Task: estimate the r2SCAN+rVV10 result for the band of the Si-O stretch of OH bonded to Si (mixed with the motion of the slab's own bonds; one mode per cell) at the reacting site after the step O-HfCl3* + N2H4 → O-HfCl2(NHNH2)* + HCl (earlier: HfCl4 binds at O-H and loses Cl as HCl) on (101) surface of α-cristobalite SiO2 with 4.9 Q³ silanols/nm² (simulation cell of 1.6 nm²) (remark: the product may have lower forms).
Answer: mean length of the stretching bonds 1.614 Å, Cartesian force constant between the bond's two atoms (along the bond) 28.3 eV/Å² and share of the named motion in the band 78 %

Q: What does rev-vdW-DF2 give for the band of the Si-Cl stretch of Cl bonded to Si (2 modes per cell) at the reacting site after the step SiH2Cl2(g) → SiH2Cl* + Cl* (at the two atoms of one dimer (bare Si and bare Ge)) on otherwise H-passivated Si(001)-(2×1) surface (simulation cell of 2.4 nm²) (remark: the product may have lower forms)?
A: The mean length of the stretching bonds is 2.083 Å.